Computed values

We ran MS-B86bl on SrAg2GaGe [Imm2] (remark: doubtful: it includes the strain energy of another functional's geometry) and found that its formation energy from the elements is -0.3 eV/atom.
We ran sX-LDA on RbHI2 [#140] (on the lattice of CsHI2) (remark: without LO-TO splitting) and found that its ω_max(Γ) is 690 cm^-1.
When PdSe2Br6 [#2] (at 4 GPa) is calculated with HSE06+D3 (remark: without LO-TO splitting), the ω_max(Γ) is 305 cm^-1.
We ran rVV10 on BiSb3S4Te2 [#8] (+1% uniaxial strain along [010]) and found that its V/N is 28 A^3/atom.
When Cd2SeTe [P-4m2] (-0.75% uniaxial strain along [001]) is calculated with HSE, the V/N is 32 A^3/atom.
We ran r²SCAN on In4Cu2SbPTe4 [#21] and found that its formation energy from the elements is -0.3 eV/atom.
When AlSiTe [#166] is calculated with rVV10, the harmonic average of the effective mass of holes over crystal directions is 0.284 m₀, the GH is 21.25 GPa, the VRH Young's modulus is 52.89 GPa, the single-crystal elastic constant C11 is 93.47 GPa and the single-crystal elastic constant C12 is 24.54 GPa.
We ran r2SCAN+D3(BJ) on ZnCaOS [#186] (+0.75% uniaxial strain along [11-20]) and found that its low-frequency dielectric constant is 10.